r²SCAN predicts that InMo6S8 Chevrel phase has an average QTAIM atomic volume of In of 19.7 Å³, an average QTAIM atomic volume of Mo of 13.2 Å³ and an average QTAIM atomic volume of S of 22.5 Å³.
r²SCAN predicts that TaMo4Si3 (I4/mcm) has an average QTAIM atomic volume of Ta of 13.8 Å³, an average QTAIM atomic volume of Mo of 14.9 Å³ and an average QTAIM atomic volume of Si of 14.3 Å³.
r²SCAN+U predicts that LiCoAlF6 (P42nm) has an average QTAIM atomic volume of Li of 2.9 Å³, an average QTAIM atomic volume of Co of 9.1 Å³, an average QTAIM atomic volume of Al of 3.0 Å³ and an average QTAIM atomic volume of F of 12.9 Å³.
r²SCAN gives RbTi2(PO4)3 (R-3c) an average QTAIM atomic volume of Rb of 25.1 Å³, an average QTAIM atomic volume of Ti of 6.8 Å³, an average QTAIM atomic volume of P of 2.7 Å³ and an average QTAIM atomic volume of O of 15.6 Å³.
r²SCAN gives Ag2Al3 (R-3m) an average QTAIM atomic volume of Ag of 20.2 Å³ and an average QTAIM atomic volume of Al of 13.9 Å³.
r²SCAN predicts that Hf3CoNi2 (P4/mmm) has an average QTAIM atomic volume of Hf of 14.2 Å³, an average QTAIM atomic volume of Co of 17.4 Å³ and an average QTAIM atomic volume of Ni of 17.5 Å³.
r²SCAN+U+rVV10 gives Sr2MnSnCl8 (P2/m) an average QTAIM atomic volume of Sr of 18.7 Å³, an average QTAIM atomic volume of Mn of 11.7 Å³, an average QTAIM atomic volume of Sn of 23.1 Å³ and an average QTAIM atomic volume of Cl of 33.6 Å³.
r²SCAN predicts that Sr2AuAl7 (P-4m2) has an average QTAIM atomic volume of Sr of 19.4 Å³, an average QTAIM atomic volume of Au of 32.7 Å³ and an average QTAIM atomic volume of Al of 20.8 Å³.
r²SCAN predicts that Ba2Ga3Al (Cm) has an average QTAIM atomic volume of Ba of 27.4 Å³, an average QTAIM atomic volume of Ga of 26.6 Å³ and an average QTAIM atomic volume of Al of 21.6 Å³.
r²SCAN predicts that BeInPO4 (Pna21) has an average QTAIM atomic volume of Be of 1.4 Å³, an average QTAIM atomic volume of In of 26.2 Å³, an average QTAIM atomic volume of P of 2.7 Å³ and an average QTAIM atomic volume of O of 14.8 Å³.
r²SCAN+rVV10 predicts that Ga2ZrF6 (C2/m) has an average QTAIM atomic volume of Ga of 22.9 Å³, an average QTAIM atomic volume of Zr of 9.9 Å³ and an average QTAIM atomic volume of F of 16.2 Å³.
r²SCAN predicts that Ca3Pt4Ge4 (Immm) has an average QTAIM atomic volume of Ca of 13.7 Å³, an average QTAIM atomic volume of Pt of 26.0 Å³ and an average QTAIM atomic volume of Ge of 19.5 Å³.
r²SCAN gives Mg2Ga6Ge (Immm) an average QTAIM atomic volume of Mg of 6.9 Å³, an average QTAIM atomic volume of Ga of 21.1 Å³ and an average QTAIM atomic volume of Ge of 24.8 Å³.
r²SCAN predicts that CaCuGe2O6 (C2/c) has an average QTAIM atomic volume of Ca of 11.9 Å³, an average QTAIM atomic volume of Cu of 9.0 Å³, an average QTAIM atomic volume of Ge of 7.8 Å³ and an average QTAIM atomic volume of O of 13.8 Å³.
r²SCAN gives Rb6PbF12 (R-3) an average QTAIM atomic volume of Rb of 26.3 Å³, an average QTAIM atomic volume of Pb of 13.2 Å³ and an average QTAIM atomic volume of F of 18.1 Å³.
r²SCAN predicts that La4Rh2In5 (P2/m) has an average QTAIM atomic volume of La of 23.6 Å³, an average QTAIM atomic volume of Rh of 24.0 Å³ and an average QTAIM atomic volume of In of 31.4 Å³.
r²SCAN gives FePt8Ga2 (C2/m) an average QTAIM atomic volume of Fe of 9.9 Å³, an average QTAIM atomic volume of Pt of 16.8 Å³ and an average QTAIM atomic volume of Ga of 10.1 Å³.
r²SCAN+rVV10 gives C8H10FeO4 (P-1) an average QTAIM atomic volume of Fe of 9.9 Å³, an average QTAIM atomic volume of H of 6.7 Å³, an average QTAIM atomic volume of C of 7.1 Å³ and an average QTAIM atomic volume of O of 15.6 Å³.
r²SCAN gives La2InGa2 (P4/mbm) an average QTAIM atomic volume of La of 24.9 Å³, an average QTAIM atomic volume of In of 31.7 Å³ and an average QTAIM atomic volume of Ga of 25.5 Å³.
r²SCAN gives RbLiBi2Mo4O16 (C2/c) an average QTAIM atomic volume of Rb of 24.4 Å³, an average QTAIM atomic volume of Li of 3.4 Å³, an average QTAIM atomic volume of Bi of 16.6 Å³, an average QTAIM atomic volume of Mo of 9.9 Å³ and an average QTAIM atomic volume of O of 14.7 Å³.
r²SCAN gives Cr2FeB2 (Immm) an average QTAIM atomic volume of Cr of 9.1 Å³, an average QTAIM atomic volume of Fe of 10.1 Å³ and an average QTAIM atomic volume of B of 8.2 Å³.
r²SCAN predicts that Am2Ti2O7 (Cmc21) has an average QTAIM atomic volume of Am of 17.1 Å³, an average QTAIM atomic volume of Ti of 6.8 Å³ and an average QTAIM atomic volume of O of 12.3 Å³.
r²SCAN gives RaNiH4 (Cmcm) an average QTAIM atomic volume of Ra of 30.3 Å³, an average QTAIM atomic volume of Ni of 12.9 Å³ and an average QTAIM atomic volume of H of 7.7 Å³.
r²SCAN gives PdPtAgAl (P4mm) an average QTAIM atomic volume of Pd of 18.8 Å³, an average QTAIM atomic volume of Pt of 20.8 Å³, an average QTAIM atomic volume of Ag of 16.0 Å³ and an average QTAIM atomic volume of Al of 4.9 Å³.
r²SCAN gives Ca8MgCu2 (C2/m) an average QTAIM atomic volume of Ca of 21.6 Å³, an average QTAIM atomic volume of Mg of 73.9 Å³ and an average QTAIM atomic volume of Cu of 60.0 Å³.
r²SCAN+rVV10 gives BaScMgBi2 (I-4m2) an average QTAIM atomic volume of Ba of 31.2 Å³, an average QTAIM atomic volume of Sc of 15.1 Å³, an average QTAIM atomic volume of Mg of 8.3 Å³ and an average QTAIM atomic volume of Bi of 52.6 Å³.
r²SCAN predicts that PdAu6Sn (Amm2) has an average QTAIM atomic volume of Pd of 16.3 Å³, an average QTAIM atomic volume of Au of 18.2 Å³ and an average QTAIM atomic volume of Sn of 16.4 Å³.
r²SCAN predicts that KRhO2 (P63/mmc) has an average QTAIM atomic volume of K of 15.8 Å³, an average QTAIM atomic volume of Rh of 12.8 Å³ and an average QTAIM atomic volume of O of 10.8 Å³.
r²SCAN predicts that Zn2VIO7 (Pc) has an average QTAIM atomic volume of Zn of 9.4 Å³, an average QTAIM atomic volume of V of 7.4 Å³, an average QTAIM atomic volume of I of 16.0 Å³ and an average QTAIM atomic volume of O of 14.3 Å³.
r²SCAN predicts that chalcopyrite BeSnAs2 (I-42d) has an average QTAIM atomic volume of Be of 2.7 Å³, an average QTAIM atomic volume of Sn of 23.9 Å³ and an average QTAIM atomic volume of As of 31.2 Å³.
r²SCAN gives AuGe2SiP4 (Fmm2) an average QTAIM atomic volume of Au of 24.2 Å³, an average QTAIM atomic volume of Ge of 17.3 Å³, an average QTAIM atomic volume of Si of 9.3 Å³ and an average QTAIM atomic volume of P of 23.2 Å³.
r²SCAN+U gives Ra2FePuO6 (Fm-3m) an average QTAIM atomic volume of Ra of 24.6 Å³, an average QTAIM atomic volume of Fe of 7.8 Å³, an average QTAIM atomic volume of Pu of 14.3 Å³ and an average QTAIM atomic volume of O of 13.2 Å³.